DFT results

* Mg₃PbSe₄ (magnesium lead selenide) (Pmmm, orthorhombic): DFT-PBEsol electron band mass 0.29 m₀
* Bi₄S₃OCl₄ (P3m1, trigonal): r2SCAN+rVV10 (remark: without LO-TO splitting) highest phonon wavenumber at q = 0 (without LO–TO splitting) 347 1/cm